First-principles data

- ZrGe in Pnma: HISS density of states within about 0.2 eV of the Fermi energy 0.171 states/eV per atom
- NbPd6Ga in P4/mmm: MACE-MPA-0 (machine-learned potential) single-crystal elastic constant C44 101.2 GPa, ν_H 0.306, isotropic aggregate V_P 5.144 km/s, transverse wave speed c_T in a polycrystalline solid 2.719 km/s, θ_D from the mean sound velocity 363.3 K
- Ti3TaZn2 in P-3m1: PET-MAD-S 1.6 (machine-learned potential) lowest zone-center optical phonon frequency (negative if imaginary) 66.32 cm⁻¹
- CaSc2AlO in P4/mmm: r²SCAN crystal density 3.139 g/cc, mean nearest-neighbor separation 2.424 Å, cell length a 4.442 Å, c-axis lattice parameter 4.638 Å, average Sc-site bond length (2 nearest neighbors) 2.221 Å
- NbVPd2 in P4/mmm: HSE average volume per atom 15 Å^3/atom
- ScKTe2 in R3m: mBEEF formation energy -1.3 eV per atom
- LaGe5 in Immm, +2.25% biaxial strain in the (100) plane, other dimensions held: r²SCAN (remark: without LO-TO splitting) highest Γ-point phonon frequency 207 cm⁻¹
- Nb3Cr in Immm: HSE density of states within about 0.2 eV of the Fermi energy 0.693 states/eV per atom, average band velocity magnitude at E_F 4.712 10⁵ m/s
- BaIr2Sb2 in I4/mmm: HSE (remark: doubtful: it includes the strain energy of another functional's geometry) formation energy -0.6 eV per atom
- TaW2S2Se4 in P3m1: r²SCAN+rVV10 average volume per atom 20 Å^3/atom
- HfZrC2 in P4/mmm: PET-OMAD-S (machine-learned potential) compression modulus 224 GPa
- 1T-TiSe2 in P-3m1, -1.2% uniaxial strain along [1-100]: rVV10 density of states within about 0.2 eV of the Fermi energy 0.334 states/eV per atom, average band velocity magnitude at E_F 3.438 10⁵ m/s, elastic strain energy 1.065 meV/atom, uniaxial stress (+ tensile, − compressive) -1.187 GPa